Calculated properties

| Compound | Symmetry | System | Method | ΔE_sub [eV] |
|---|---|---|---|---|
| GaAl₂In₂Y₃N₈ | Cm | Ti at the Y position (site 3 of 3), site fraction 1/6 | DFT-PBEsol | -0.07 |
| Ta3AlC2 | P63/mmc | N substituting for C, 1 in 16 | MACE-MPA-0 (machine-learned potential) | -0.40 |